DFT results

r2SCAN+rVV10 gives Cs2PbS2 [P21/c, monoclinic] a nearest neighbours (Pb–S) of 2.63 Å and a nearest neighbours (Cs–S) of 3.44 Å.
DFT-r2SCAN gives Fe2Ni3Zn [P4/mmm, tetragonal] a nearest neighbours (Fe–Ni) of 2.49 Å and a nearest neighbours (Ni–Zn) of 2.51 Å.
r2SCAN+rVV10 gives Ag2TeSe2S [Cmc21, orthorhombic] a nearest neighbours (Te–S) of 2.40 Å, a nearest neighbours (Ag–S) of 2.49 Å and a nearest neighbours (Te–Se) of 2.52 Å.
r2SCAN+rVV10 predicts that Cs4TlBi3 [Pmm2, orthorhombic] has a nearest neighbours (Bi–Bi) of 3.04 Å, a nearest neighbours (Tl–Bi) of 3.06 Å, a nearest neighbours (Cs–Bi) of 3.93 Å and a nearest neighbours (Cs–Tl) of 3.97 Å.
DFT-r2SCAN predicts that LiAcBiH [P3m1, trigonal] has a nearest neighbours (Li–H) of 1.95 Å, a nearest neighbours (Ac–H) of 2.69 Å and a nearest neighbours (Li–Bi) of 2.70 Å.
DFT-r2SCAN predicts that Rb3Ag2SrF9 [C2/m, monoclinic] has a nearest neighbours (Ag–F) of 2.15 Å, a nearest neighbours (Sr–F) of 2.34 Å and a nearest neighbours (Rb–F) of 3.00 Å.
r2SCAN+rVV10 predicts that Mg4MnTe4S [I-4, tetragonal] has a nearest neighbours (Mg–S) of 2.47 Å and a nearest neighbours (Mn–Te) of 2.72 Å.
DFT-r2SCAN gives Na2UO3(TeO3) [R3, rhombohedral] a nearest neighbours (Te–O) of 1.99 Å, a nearest neighbours (U–O) of 2.00 Å and a nearest neighbours (Na–O) of 2.31 Å.
DFT-r2SCAN predicts that ZrFe6Ge4 [R-3m, rhombohedral] has a nearest neighbours (Fe–Ge) of 2.49 Å and a nearest neighbours (Zr–Ge) of 2.63 Å.
DFT-r2SCAN gives YSc4In15 [P4/mmm, tetragonal] a nearest neighbours (In–In) of 3.16 Å, a nearest neighbours (Sc–In) of 3.17 Å and a nearest neighbours (Y–In) of 3.20 Å.
r2SCAN+U gives Cs3WF6 [P4/mnc] a nearest neighbours (W–F) of 2.08 Å and a nearest neighbours (Cs–F) of 2.86 Å.
DFT-r2SCAN gives ErPtIn [P-62m] a nearest neighbours (Pt–In) of 2.75 Å and a nearest neighbours (Er–Pt) of 2.99 Å.
DFT-r2SCAN gives LaPtCuIn5 [Imm2] a nearest neighbours (Cu–In) of 2.60 Å, a nearest neighbours (Pt–In) of 2.67 Å and a nearest neighbours (La–Pt) of 3.31 Å.
DFT-r2SCAN gives Cu5Te2Se2 [C2/m] a nearest neighbours (Cu–Se) of 2.36 Å and a nearest neighbours (Cu–Te) of 2.58 Å.
DFT-r2SCAN predicts that SmDy3S6 [P21/m, monoclinic] has a nearest neighbours (Dy–S) of 2.66 Å and a nearest neighbours (Sm–S) of 2.86 Å.
DFT-r2SCAN predicts that Sc5Mg4Rh [P4/mmm, tetragonal] has a nearest neighbours (Sc–Rh) of 2.81 Å and a nearest neighbours (Sc–Mg) of 3.12 Å.
DFT-r2SCAN gives Dy2PtAl6Si4 [R-3m, rhombohedral] a nearest neighbours (Al–Si) of 2.49 Å, a nearest neighbours (Pt–Al) of 2.51 Å and a nearest neighbours (Dy–Si) of 2.93 Å.
DFT-r2SCAN gives Ba3Pd8Ag [R3m, rhombohedral] a nearest neighbours (Pd–Pd) of 2.73 Å, a nearest neighbours (Pd–Ag) of 2.96 Å and a nearest neighbours (Ba–Pd) of 3.11 Å.
DFT-r2SCAN predicts that Ag2BiS3 [P-1] has a nearest neighbours (Ag–S) of 2.49 Å and a nearest neighbours (Bi–S) of 2.67 Å.
DFT-r2SCAN predicts that YMg2Rh2 [P4/mbm] has a nearest neighbours (Mg–Rh) of 2.69 Å and a nearest neighbours (Y–Rh) of 2.82 Å.
r2SCAN+U gives BaCu2RhF8 [C2/m] a nearest neighbours (Cu–F) of 1.89 Å, a nearest neighbours (Rh–F) of 1.97 Å and a nearest neighbours (Ba–F) of 2.68 Å.
DFT-r2SCAN predicts that K4Mo2O6S2·3H2O [C2/c, monoclinic] has a nearest neighbours (O–H) of 0.97 Å, a nearest neighbours (Mo–O) of 1.75 Å, a nearest neighbours (Mo–S) of 2.24 Å and a nearest neighbours (K–O) of 2.71 Å.
r2SCAN+rVV10 gives Sc2Se5O13 [P-1, triclinic] a nearest neighbours (Se–O) of 1.66 Å and a nearest neighbours (Sc–O) of 2.05 Å.
DFT-r2SCAN gives MnRu3 [Imm2, orthorhombic] a nearest neighbours (Mn–Ru) of 2.63 Å and a nearest neighbours (Ru–Ru) of 2.63 Å.
DFT-r2SCAN predicts that CaMg7Zn5 [Imm2] has a nearest neighbours (Zn–Zn) of 2.70 Å, a nearest neighbours (Mg–Zn) of 2.78 Å and a nearest neighbours (Ca–Mg) of 3.30 Å.
r2SCAN+rVV10 predicts that C9H10EuN3O9 [P-1, triclinic] has a nearest neighbours (O–H) of 0.97 Å, a nearest neighbours (N–H) of 1.03 Å, a nearest neighbours (C–H) of 1.08 Å, a nearest neighbours (C–O) of 1.25 Å, a nearest neighbours (N–N) of 1.30 Å and a nearest neighbours (C–N) of 1.35 Å.
r2SCAN+rVV10 predicts that CdC4N2H4Cl2 [C2/m, monoclinic] has a nearest neighbours (C–H) of 1.08 Å, a nearest neighbours (C–N) of 1.33 Å, a nearest neighbours (Cd–N) of 2.38 Å and a nearest neighbours (Cd–Cl) of 2.62 Å.
DFT-r2SCAN gives ordered Zr0.25Ti0.75 [Pmm2, orthorhombic] a nearest neighbours (Ti–Ti) of 2.92 Å and a nearest neighbours (Zr–Ti) of 2.96 Å.
DFT-r2SCAN gives BaSrHfO4 [I4mm, tetragonal] a nearest neighbours (Hf–O) of 2.07 Å, a nearest neighbours (Ba–O) of 2.51 Å and a nearest neighbours (Sr–O) of 2.54 Å.
r2SCAN+rVV10 predicts that C8H5CrNO3 [P21/c, monoclinic] has a nearest neighbours (H–C) of 1.08 Å, a nearest neighbours (C–O) of 1.16 Å, a nearest neighbours (N–C) of 1.36 Å and a nearest neighbours (Cr–C) of 1.82 Å.
r2SCAN+rVV10 gives HgU2I6 [P-31m, trigonal] a nearest neighbours (U–I) of 3.14 Å and a nearest neighbours (Hg–I) of 3.63 Å.
DFT-r2SCAN gives NpCu4Al8 [I4/mmm, tetragonal] a nearest neighbours (Cu–Cu) of 2.54 Å, a nearest neighbours (Cu–Al) of 2.55 Å, a nearest neighbours (Al–Al) of 2.67 Å and a nearest neighbours (Np–Al) of 3.05 Å.